PET-OMAD-S (machine-learned potential) gives Hf1 Si8 Ti2 Zr1 [Cm, No. 8] (remark: without LO-TO splitting) a top zone-centre optical mode of 445 1/cm.